We ran r2SCAN on tetragonal Sr2Pd3CuGe4 in P-4m2 and found that its Drude plasma energy ħΩ_p is 4.87 eV, its Fermi-surface rms average of v_F is 6.39 ×10⁵ m/s, its ρλ is 13.9 ×10⁻¹⁶ Ω m², its minimum plasma frequency is 3.23 eV, its maximum Drude plasma frequency is 5.51 eV and its figure of merit ρλ along the optimal transport axis is 10.6 ×10⁻¹⁶ Ω m².
We ran r2SCAN shifted to the HSE06 gap on Ag2ScAlO4 in P-3m1 and found that its zero-frequency electronic refractive index is 2.20, its electronic part of the relative permittivity (ε_el) is 4.82, its index of refraction at 589 nm is 2.28, its long-wavelength refractive-index anisotropy is 0.075, its refractive-index anisotropy at 589 nm is 0.100 and its Abbe value is 19.